Simulation summary

w-AlN, B–Ca complex (B_Al–Ca_Al), charge 0, spin 1/2, about Cs symmetry, nucleus: Al with 4 N at 1.82 to 1.91 Å, 1.91 Å from the atom with the most spin, mean of 2 alike by PBEsol on HSE06 geometries (remark: the isotropic part lacks core polarization) -> isotropic ²⁷Al hyperfine coupling a -21.8 MHz, axial ²⁷Al hyperfine coupling b (A∥ = a + 2b) 0.88 MHz